DFT results

| formula | case | theory | remark | shortest bond from adsorbate I to surface Ir [Å] | shortest bond from adsorbate Ti to surface Ir [Å] | shortest bond from adsorbate Ti to surface O [Å] | largest change in I-Ti bond length on adsorption [Å] |
|---|---|---|---|---|---|---|---|
| TiI4 on O-precovered Ir(111) (quarter monolayer, fcc hollows, 2×2 periodicity) | 0.98 intact molecules per nm² | r2SCAN+rVV10 | at best metastable, as a reacted form is lower in r2SCAN+rVV10; a bond of the surface opens | 2.65 | 2.83 | 1.73 | 0.432 |